TaNb3N4 (Pmm2), neutral Nb-on-Ta antisite, 32-atom cell, from the pure elements
functional: TPSS
remark: doubtful: it includes the strain energy of another functional's geometry
formation enthalpy: -0.19 eV

trigonal ordered Ga0.5Al0.5N (#156), N-site C (site 3 of 6), sublattice concentration 1/24
functional: HSEsol
remark: doubtful
total spin magnetic moment of the cell: 1 μB